Si dangling bond bonded to two Si atoms and one O atom near the SiO2/strained Si0.75Ge0.25(001) interface, Si0.75Ge0.25 at the in-plane lattice constant of Si, 0.7 Å into the Si0.75Ge0.25 from interface 2, total charge 0, reaction: Si• + H2O → Si-OH + H
functional: r²SCAN+rVV10
remark: one path at one site in one model; the bonds that change differ from those named; the released atom ends up bonded, not free; only one step of a longer route, starting from an intermediate; not checked against measurements
energy of the transition state relative to the neutral dangling bond alone and H2O in the gas: 0.59 eV

a Ge dangling bond (backed by three Ge) near the interface of GeO2 on Ge(001), 1.5 Å into the Ge from interface 2, total charge 0, reaction: Ge• + H2O → Ge-OH + H
functional: LC-ωPBE
remark: one path at one site in one model; more than one step, with one saddle converged; not checked against measurements
energy of the transition state relative to the neutral dangling bond alone and H2O in the gas: 1.53 eV

a Ga dangling bond (backed by three N) near the interface of HfO2 on GaN(0001), 0.7 Å into the GaN from interface 1, the Ga face, (0001), of GaN against HfO2, total charge 0, reaction: Ga• + H2O → Ga-OH + H
functional: HISS
remark: one path at one site in one model; the released atom ends up bonded, not free; a doubtful saddle; no saddle lies above both ends; more than one step, with one saddle converged; not checked against measurements
energy of the transition state relative to the neutral dangling bond alone and H2O in the gas: 0.43 eV

near-interface Ga dangling bond with three N back-bonds at SiO2 on both polar faces of Al0.25Ga0.75N, 0.6 Å into the Al0.25Ga0.75N from interface 1, the metal face, (0001), of Al0.25Ga0.75N against SiO2, total charge 0, reaction: Ga• + H2O → Ga-OH + H
functional: r²SCAN+rVV10
remark: one path at one site in one model; the released atom ends up bonded, not free; more than one step, with one saddle converged; not checked against measurements
energy of the transition state relative to the neutral dangling bond alone and H2O in the gas: -0.85 eV